Calculated properties

hexagonal C6O3N6 in P63/m
functional: r2SCAN+rVV10
C RMS displacement per axis at 0 K: 0.064 Å
O RMS displacement per axis at 0 K: 0.073 Å
N RMS displacement per axis at 0 K: 0.078 Å